## cubic Laves phase LuCo2 (space group Fd-3m)
DFT (r2SCAN) results
E_AFM − E_FM at the same geometry: 86.5 meV per magnetic atom
change in E_AFM − E_FM per 1% volume expansion: -0.83 meV per magnetic atom
volume change on going from antiparallel to parallel spin order: -0.48 %
moment magnitude with parallel spin alignment relative to that with antiparallel alignment: 1.06

## Al8Fe4Th (space group No. 139)
DFT (r2SCAN) results
E_AFM − E_FM at the same geometry: -20.9 meV per magnetic atom
change in E_AFM − E_FM per 1% volume expansion: -1.38 meV per magnetic atom
volume change on going from antiparallel to parallel spin order: -0.38 %
moment magnitude with parallel spin alignment relative to that with antiparallel alignment: 0.98

## Al4Fe8Y (space group No. 139)
DFT (r2SCAN) results
E_AFM − E_FM at the same geometry: 96.9 meV per magnetic atom
change in E_AFM − E_FM per 1% volume expansion: 1.29 meV per magnetic atom
volume change on going from antiparallel to parallel spin order: 0.75 %
moment magnitude with parallel spin alignment relative to that with antiparallel alignment: 1.04

## Fe8VS8 (space group Fm-3m)
DFT (r2SCAN) results
E_AFM − E_FM at the same geometry: -130.2 meV per magnetic atom
change in E_AFM − E_FM per 1% volume expansion: 4.15 meV per magnetic atom
moment magnitude with parallel spin alignment relative to that with antiparallel alignment: 1.01

## DyLu2Co9 (space group R-3m)
DFT (r2SCAN) results
remark: 4f moments left out
E_AFM − E_FM at the same geometry: 70.8 meV per magnetic atom
change in E_AFM − E_FM per 1% volume expansion: -0.11 meV per magnetic atom
moment magnitude with parallel spin alignment relative to that with antiparallel alignment: 1.06
volume change on going from antiparallel to parallel spin order: -0.07 %

## CoMnP (space group No. 62)
DFT (r2SCAN) results
E_AFM − E_FM at the same geometry: 52.2 meV per magnetic atom
change in E_AFM − E_FM per 1% volume expansion: -1.58 meV per magnetic atom
volume change on going from antiparallel to parallel spin order: -0.43 %
moment magnitude with parallel spin alignment relative to that with antiparallel alignment: 0.97

## Co11Ho3B4 (space group No. 191)
DFT (r2SCAN) results
remark: 4f moments left out
E_AFM − E_FM at the same geometry: 3.1 meV per magnetic atom
change in E_AFM − E_FM per 1% volume expansion: 0.13 meV per magnetic atom
moment magnitude with parallel spin alignment relative to that with antiparallel alignment: 1.02
volume change on going from antiparallel to parallel spin order: 0.04 %